Calculated properties

With r²SCAN on r²SCAN+rVV10 geometries, we obtain for a surface Ru atom (bonded to 9 Ru, and to Cl of the adsorbate; level with the adsorbate-free surface's top heavy atom; one of 9 alike) beside reacted PCl3 (split into P (on Ru) and 3 × Cl (on Ru)) on uncovered (0001) face of ruthenium (adsorbate coverage of 0.99 per nm²) (remark: other products may be lower) a Bader charge of Ru (ground state) of 0.09 e and a Bader charge of Ru (with the core hole, counting its charge) of -0.20 e.
Calculations on an O atom (bonded to 1 In, 1 Ga and 2 Zn; 3.42 Å from the defect) at an O vacancy (charge +2; the missing O was bonded to 1 Ga and 3 Zn; nearest metals Ga at 2.3 Å, Zn at 2.6 Å, Zn at 3.1 Å, Zn at 3.5 Å and Ga at 3.6 Å) in amorphous InGaZnO4 with a low mass density of 5.53 g cm⁻³ with r2SCAN (remark: such values missed their lab check; a learned potential made the glass; the sign means little, as η is near 1) yield a quadrupole coupling C_Q of ¹⁷O of -2.27 MHz and a field-gradient asymmetry η of 0.93.
With r2SCAN, we obtain for GaN:Zn,Si (4.17 and 4.17 cat%, respectively), layered hexagonal structure with the layers fixed flat (cell and ions relaxed to zero stress, single Ga44Zn2Si2N48 SQS cell) (remark: not checked against measurements) a lattice constant a of 3.294 Å and a lattice constant c of 4.732 Å.
Calculations on the third transition state for cleavage of the Si–O bond in the SiO2 cluster model Si(OSiH3)2(OH)-OSiH3 by HF2⁻ in aqueous solution (3 further explicit waters, etchant at 1 mol/L, associative path; at this point: Si-O breaks) with B3LYP-D4/C-PCM yield a Si-O distance (bond to the leaving group) of 2.206 Å and a magnitude of the imaginary frequency of 103 cm-1.